free-standing (-111) slab of monoclinic (P21/c) HfO2 with 5 cation layers, top and bottom surfaces each with 1 × (3 O exchanged for 2 N) per 44 Å² cell by r2SCAN+rVV10 (remark: the same calculation in HSE06 missed its lab check; the k-mesh can miss a band edge) -> ionization energy (IE) from the bulk VBM to the mean vacuum level of the two faces 6.93 eV
free-standing (001) slab of monoclinic (P21/c) ZrO2 with 6 cation layers, each face losing 1 O per 27 Å² and gaining 2 Cl for every O lost by HSE06 on r2SCAN+rVV10 geometries (remark: this method missed its lab check; the k-mesh can miss a band edge) -> ionization energy (IE) from the bulk VBM to the mean vacuum level of the two faces 9.10 eV
a free-standing (010) film of 6 cation layers cut from polar orthorhombic (Pca21) Hf0.5Zr0.5O2, polar axis c, Hf and Zr in alternate planes, at -1.5% biaxial strain, bare by HSE06 on r2SCAN+rVV10 geometries (remark: not checked against measurements; the k-mesh can miss a band edge) -> mean ionization potential (IP) of the top and bottom surfaces 8.11 eV, depth of the conduction band minimum below the vacuum level, averaged over both faces 2.73 eV, theoretical bandgap energy (counting any surface states) 5.38 eV